Computed values

formula, system, theory, remark, (+1/0) charge transition level above the VBM of 4H-SiC [eV]
interstitial C near the interface of SiO2 with the ±c faces of 4H-SiC, "interface 2 between 4H-SiC (C face, (000-1)) and amorphous SiO2, 0.9 Å into the SiO2, bonded to 2 O + 1 Si at charge +1, to 2 O + 2 Si at charge -2", HISS, one site in one model; one charge is only metastable; includes a wider rearrangement of the stack; the defect moves or rebonds away from this site; the same calculation in HSE06 missed its lab check, -0.07